{"compound": "Fe5CoIr6", "space_group": "C2/m", "method": "DFT-r2SCAN", "orbital-resolved DOS at E_F for Fe 3d (eV⁻¹ per Fe atom)": 0.36, "orbital-resolved DOS at E_F for Co 3d (eV⁻¹ per Co atom)": 0.55, "orbital-resolved DOS at E_F for Ir 5d (eV⁻¹ per Ir atom)": 0.61}
{"compound": "K3AmSi2O7", "space_group": "Cmcm", "method": "DFT-r2SCAN", "width of the fully spin-polarized energy window below the VBM [eV]": 2.29, "opposite-spin conduction band edge above the CBM [eV]": 1.39}